DFT results

inverse spinel SnZn₂O₄ [Imma] by r2SCAN => average volume per atom 12 Å3/atom
CoTc2O8 [P-3m1] by r²SCAN+U+rVV10 => net magnetisation M of the isolated layer 3 μB per formula unit, single-layer thickness (outermost atoms, center to center) 6.82 Å, relaxation strain of the exfoliated layer 0.0 %, bulk interlayer spacing 5.86 Å, nearest atom-pair distance across the interlayer gap 3.14 Å
TiSrSiO₅ [C2/c], vacant titanium site (VTi), in the growth that favours it most by r²SCAN with HSE06 band edges (remark: further charges may be stable) => ΔE_f(q = -4) with the Fermi energy at the VBM 14.65 eV
Ho2AlSi2 [Immm], (011) surface, ending in HoSi over Al by r2SCAN => work function Φ 3.5 eV
orthorhombic Bi₂Se₃(101) surface, top layer Se, then Se, from the bulk band edges by r²SCAN+rVV10 => electron affinity 4.7 eV
BaPd [Cmcm], (110) surface, ending in Ba over Pd by r2SCAN => isotropic surface stress f (tensile positive) 0.9 N/m
CrWO4 [Cmmm], (111) surface, ending in 2 O over CrW, from the bulk band edges by HSE06 => IP 5.2 eV
SnBa₂ [Pnma], potassium substituting for barium (KBa), site 4c at 0.02 0.25 0.18, in the growth that favours it most by r²SCAN with HSE06 band edges => formation energy for E_F in the middle of the band gap 0.28 eV
CdSSe (75% Se) [P6₃mc], disordered solid solution by HSE06 => calculated bandgap energy 1.7 eV
Tl₂PdEu(100) surface [Cmcm], top layer Tl2PdEu, then Tl2PdEu by r2SCAN => local magnetic moment of the topmost Eu atoms 6.92 μ_B
Be₃SrO₄ [P6̄2c], vacant strontium site (VSr) by r²SCAN with HSE06 band edges (remark: further charges may be stable) => photoluminescence linewidth at 300 K for recombination of a conduction-band electron with the defect in charge state -1 0.80 eV
AgNa₄F₅ [Immm] by r²SCAN with HSE06 band edges (remark: only lower bounds) => n-type Fermi-level limit below the conduction band edge 2.44 eV
NdCsO₂(0001) surface [P6₃/mmc], top layer a half layer of Cs, then O by r2SCAN => outward shift δz of outer Cs atoms with respect to mid-slab -0.32 Å
AlGaAg₂O₄ [P3̄m1], vacant oxygen site (VO), site 2d at 1/3 2/3 0.08 by r²SCAN with HSE06 band edges (remark: further charges may be stable) => double donor level (2+/+) above E_v 1.03 eV, double donor level (2+/+) below E_c 1.40 eV, donor level (+/0) above E_v 1.35 eV, donor level (+/0) below E_c 1.07 eV
C [Fd3̄m], substitutional aluminum (AlC) by r²SCAN with HSE06 band edges => donor level (+/0) above E_v 0.45 eV, donor level (+/0) below E_c 4.86 eV, acceptor level (0/−) above E_v 1.24 eV, acceptor level (0/−) below E_c 4.07 eV
AlF3 [Cmcm], interstitial Li by r²SCAN with HSE06 band edges => donor level (+/0) above E_v 9.36 eV, donor level (+/0) below E_c 0.90 eV
MgLa₃O(110) surface [Pm3̄m], top layer a half layer of La, then LaMgO by r²SCAN+rVV10 => specific surface energy 1.2 J/m^2
galena (PbS) [Fm3̄m], (210) facet, top layer a half layer of PbS, then PbS by r²SCAN+rVV10 => isotropic surface stress f (tensile positive) 0.2 N/m
NbVF6 [P-1], (011) surface, ending in F over 2 F, from the bulk band edges by HSE06 => electron affinity 3.9 eV
Zn0.756Pb0.244S [F-43m], random alloy by r2SCAN (remark: The cell didn't keep the structure that is given, since its atoms moved up to 1.6 Å from their sites and it was strained by 4%, so its values are those of a distorted form) => formation energy per atom -0.8 eV per atom
CaSr₅Te₆(101̄) surface [C2/m], top layer CaSr5Te6, then CaSr5Te6 by r²SCAN+rVV10 => outward shift δz of outer Te atoms with respect to mid-slab 0.06 Å, outward shift δz of outer Sr atoms with respect to mid-slab -0.07 Å, outward shift δz of outer Ca atoms with respect to mid-slab -0.19 Å
HoBi2O4Cl [P4/mmm], (001) surface, ending in half a plane of Cl over Bi, from the bulk band edges by HSE06 (remark: 4f levels left out) => electron affinity 4.9 eV
Ga₂Fe₅B₂(001) surface [Cmce], top layer 2 Fe, then B by r2SCAN => isotropic surface stress f (tensile positive) 0.8 N/m
Bi₄Al₂Sr₃(110) surface [C2/c], top layer Bi, then Al, from the bulk band edges by r²SCAN+rVV10 => IP 3.4 eV